DFT results

[PBEsol on HSE06 geometries] baddeleyite (zirconia), N replacing O next to F replacing O, charge -1, spin 1/2, on the O site with 4 Zr at a mean 2.21 Å and the O site with 3 Zr at a mean 2.09 Å, about C1 symmetry, nucleus: Zr with 7 O at 2.06 to 2.30 Å, 5.7 Å from the atom with the most spin (remark: hardly checked against measurements for such a metal; the orbital term is left out, and may be large; the isotropic part lacks core polarization): axial ⁹¹Zr hyperfine coupling b (A∥ = a + 2b) = 0.70 MHz